First-principles data

- monoclinic ZnPuF<sub>5</sub> (space group C2/c, monoclinic): r2SCAN+U F 2p orbital occupancy per atom 5.6, occupied F 2p band centre relative to the VBM -5.31 eV
- trigonal K<sub>2</sub>IrCuH<sub>6</sub> (space group P-3m1, trigonal): r2SCAN meta-GGA atomic volume 13.8 A^3/atom